{"compound": "bismuth oxyselenide (Bi2O2Se)", "space_group": "Fmmm", "method": "DFT-PBEsol", "VRH shear modulus G [GPa]": 34.22, "polycrystalline Young's modulus (Hill) [GPa]": 90.77, "VRH Poisson's ratio": 0.326, "vL (polycrystal) [km s⁻¹]": 3.711, "polycrystalline transverse sound velocity [km s⁻¹]": 1.885, "θD from the mean sound velocity [K]": 238.9, "experimental value": "Bi2O2Se (I4/mmm): Young's modulus = 59.9 GPa, Poisson's ratio = 0.36, longitudinal speed of sound = 3541 m/s, transverse speed of sound = 1637 m/s, or 1.637 km/s"}
{"compound": "BiSbSeTe2", "space_group": "Pm", "method": "PET-OMat-S+D3(BJ) (machine-learned potential)", "VRH shear modulus G [GPa]": 17.91, "polycrystalline Young's modulus (Hill) [GPa]": 46.33, "VRH Poisson's ratio": 0.293}
{"compound": "ordered CaBr1.5Cl0.5", "space_group": "Pm", "method": "DFT-PBEsol", "VRH shear modulus G [GPa]": 10.75, "polycrystalline Young's modulus (Hill) [GPa]": 27.67, "highest Γ-point phonon frequency of the simulation cell [cm^-1]": 223.1, "mixing energy relative to CaBr2 and CaCl2 in the Pnnm structure [meV/atom]": 2.367, "VRH Poisson's ratio": 0.287, "vL (polycrystal) [km s⁻¹]": 3.358}
{"compound": "Zr4Al2SbP", "space_group": "Pm", "method": "PET-MAD-S 1.6 (machine-learned potential)", "VRH shear modulus G [GPa]": 66.43, "polycrystalline Young's modulus (Hill) [GPa]": 167.1, "highest Γ-point phonon frequency of the simulation cell [cm^-1]": 350.8, "mixing energy relative to Zr2AlSb and Zr2AlP in the Pmn21 structure [meV/atom]": 15.29}
{"compound": "Fe2Co3Ni3", "space_group": "P-4m2", "method": "EAM (force field)", "VRH shear modulus G [GPa]": 60.31, "polycrystalline Young's modulus (Hill) [GPa]": 160.7, "second-order elastic constant C11 [GPa]": 193.2, "second-order elastic constant C12 [GPa]": 143.7, "second-order elastic constant C13 [GPa]": 143.1, "second-order elastic constant C33 [GPa]": 193.0}
{"compound": "Li3Cl2Br", "space_group": "P3m1", "method": "DFT-PBE", "VRH shear modulus G [GPa]": 8.03, "polycrystalline Young's modulus (Hill) [GPa]": 21.60, "second-order elastic constant C11 [GPa]": 34.60, "second-order elastic constant C12 [GPa]": 19.05}
{"compound": "Ga4As3P", "space_group": "P-43m", "method": "MACE-MPA-0 (machine-learned potential)", "VRH shear modulus G [GPa]": 38.44, "polycrystalline Young's modulus (Hill) [GPa]": 97.71, "mixing energy relative to GaAs and GaP in the F-43m structure [meV/atom]": 2.563, "VRH Poisson's ratio": 0.271, "empirical Vickers hardness estimate [GPa]": 5.804, "vL (polycrystal) [km s⁻¹]": 5.024}
{"compound": "Ru2HgSi", "space_group": "P4/mmm", "method": "PET-OMat-S (machine-learned potential)", "VRH shear modulus G [GPa]": 67.06, "polycrystalline Young's modulus (Hill) [GPa]": 177.8, "second-order elastic constant C11 [GPa]": 295.2, "second-order elastic constant C12 [GPa]": 124.4, "second-order elastic constant C13 [GPa]": 123.0, "second-order elastic constant C33 [GPa]": 217.6}
{"compound": "Li2TaNbO6", "space_group": "R3", "method": "PW91", "VRH shear modulus G [GPa]": 44.17, "polycrystalline Young's modulus (Hill) [GPa]": 113.3, "VRH Poisson's ratio": 0.282, "vL (polycrystal) [km s⁻¹]": 5.123, "polycrystalline transverse sound velocity [km s⁻¹]": 2.821, "θD from the mean sound velocity [K]": 414.9}
{"compound": "Y2Sc3N5", "space_group": "Immm", "method": "DFT (LDA)", "VRH shear modulus G [GPa]": 150.9, "polycrystalline Young's modulus (Hill) [GPa]": 362.4, "VRH Poisson's ratio": 0.201}
{"compound": "Al4SbAs2P", "space_group": "P-42m", "method": "GFN1-xTB (tight binding)", "VRH shear modulus G [GPa]": 25.36, "polycrystalline Young's modulus (Hill) [GPa]": 67.88, "highest Γ-point phonon frequency of the simulation cell [cm^-1]": 391.5}
{"compound": "Ag3Cu2AuIn2", "space_group": "Pmm2", "method": "PET-OMat-S (machine-learned potential)", "VRH shear modulus G [GPa]": 15.58, "polycrystalline Young's modulus (Hill) [GPa]": 43.67, "highest Γ-point phonon frequency of the simulation cell [cm^-1]": 185.6, "mixing energy relative to Ag3Cu3In2 and Ag3Au3In2 in the Pmm2 structure [meV/atom]": 0.465, "VRH Poisson's ratio": 0.402, "vL (polycrystal) [km s⁻¹]": 3.064}
{"compound": "SnSiS2Se2", "space_group": "C2", "method": "PET-OMat-S (machine-learned potential)", "VRH shear modulus G [GPa]": 10.41, "polycrystalline Young's modulus (Hill) [GPa]": 26.38}
{"compound": "Ga6AsP2Sb3", "space_group": "P31m", "method": "PET-OMat-S (machine-learned potential)", "VRH shear modulus G [GPa]": 31.36, "polycrystalline Young's modulus (Hill) [GPa]": 78.70, "highest Γ-point phonon frequency of the simulation cell [cm^-1]": 323.2, "mixing energy relative to Ga2AsSb and Ga2PSb in the P3m1 structure [meV/atom]": -1.794, "VRH Poisson's ratio": 0.255, "empirical Vickers hardness estimate [GPa]": 4.735}
{"compound": "bct indium metal", "method": "PET-OMAD-S (machine-learned potential)", "remark": "doubtful", "VRH shear modulus G [GPa]": 5.58, "polycrystalline Young's modulus (Hill) [GPa]": 16.02, "second-order elastic constant C11 [GPa]": 55.00, "second-order elastic constant C12 [GPa]": 28.62, "second-order elastic constant C13 [GPa]": 41.47, "second-order elastic constant C33 [GPa]": 45.65, "experimental value": "shear modulus = 3.68 GPa (A6), Young's modulus = 11 GPa (face-centred tetragonal), C11 = 45.35 GPa (tetragonal, single crystal, 300 K, adiabatic), C12 = 40 GPa (single crystal), C13 = 40.51 GPa (tetragonal), C33 = 44.9 GPa (tetragonal, single crystal)"}
{"compound": "Ca3LaIn4", "space_group": "I-4m2", "method": "PET-OMat-S (machine-learned potential)", "VRH shear modulus G [GPa]": 21.28, "polycrystalline Young's modulus (Hill) [GPa]": 53.53, "highest Γ-point phonon frequency of the simulation cell [cm^-1]": 185.3, "mixing energy relative to CaIn and LaIn in the I4/mmm structure [meV/atom]": 0.752, "VRH Poisson's ratio": 0.258, "vL (polycrystal) [km s⁻¹]": 3.594}
{"compound": "RuCoPdNiSi8", "space_group": "Cm", "method": "MACE-MPA-0 (machine-learned potential)", "VRH shear modulus G [GPa]": 28.85, "polycrystalline Young's modulus (Hill) [GPa]": 81.66, "highest Γ-point phonon frequency of the simulation cell [cm^-1]": 348.9, "VRH Poisson's ratio": 0.415, "vL (polycrystal) [km s⁻¹]": 6.136, "polycrystalline transverse sound velocity [km s⁻¹]": 2.337}
{"compound": "ZnCd3TeSe3", "space_group": "R3m", "method": "Stillinger-Weber (force field)", "VRH shear modulus G [GPa]": 28.77, "polycrystalline Young's modulus (Hill) [GPa]": 73.54, "highest Γ-point phonon frequency of the simulation cell [cm^-1]": 290.7, "mixing energy relative to ZnCd3Te4 and ZnCd3Se4 in the P-43m structure [meV/atom]": 13.14}
{"compound": "In2Al5", "space_group": "R-3m", "method": "MACE-MPA-0 (machine-learned potential)", "VRH shear modulus G [GPa]": 10.78, "polycrystalline Young's modulus (Hill) [GPa]": 30.31, "second-order elastic constant C11 [GPa]": 61.19, "second-order elastic constant C12 [GPa]": 43.75, "second-order elastic constant C13 [GPa]": 49.69, "second-order elastic constant C33 [GPa]": 80.82}
{"compound": "Mg3STe2", "space_group": "C2/m", "method": "PET-OMat-S (machine-learned potential)", "VRH shear modulus G [GPa]": 32.54, "polycrystalline Young's modulus (Hill) [GPa]": 80.94, "highest Γ-point phonon frequency of the simulation cell [cm^-1]": 309.7, "VRH Poisson's ratio": 0.244, "vL (polycrystal) [km s⁻¹]": 4.777, "polycrystalline transverse sound velocity [km s⁻¹]": 2.781}
{"compound": "MgZnScAl3O8", "space_group": "R3m", "method": "SevenNet-l3i5 (machine-learned potential)", "VRH shear modulus G [GPa]": 85.53, "polycrystalline Young's modulus (Hill) [GPa]": 220.4, "highest Γ-point phonon frequency of the simulation cell [cm^-1]": 694.2, "mixing energy relative to MgZnAl4O8 and MgZnSc4O8 in the F-43m structure [meV/atom]": 37.41, "VRH Poisson's ratio": 0.289, "vL (polycrystal) [km s⁻¹]": 8.561}
{"compound": "Sc3Al2N5", "space_group": "Immm", "method": "PET-OMat-S+D3(BJ) (machine-learned potential)", "VRH shear modulus G [GPa]": 159.7, "polycrystalline Young's modulus (Hill) [GPa]": 387.4, "VRH Poisson's ratio": 0.212, "vL (polycrystal) [km s⁻¹]": 10.13, "polycrystalline transverse sound velocity [km s⁻¹]": 6.120, "θD from the mean sound velocity [K]": 932.5}
{"compound": "BaSrFe4P3Br3", "space_group": "Amm2", "method": "PET-OMat-S (machine-learned potential)", "VRH shear modulus G [GPa]": 16.09, "polycrystalline Young's modulus (Hill) [GPa]": 41.80, "highest Γ-point phonon frequency of the simulation cell [cm^-1]": 375.5, "mixing energy relative to Ba2Fe4P3Br3 and Sr2Fe4P3Br3 in the Amm2 structure [meV/atom]": -10.35, "VRH Poisson's ratio": 0.299, "vL (polycrystal) [km s⁻¹]": 3.444}
{"compound": "ordered NiGe0.5Si0.5", "space_group": "Pmn21", "method": "PET-OMat-S (machine-learned potential)", "VRH shear modulus G [GPa]": 56.28, "polycrystalline Young's modulus (Hill) [GPa]": 149.9}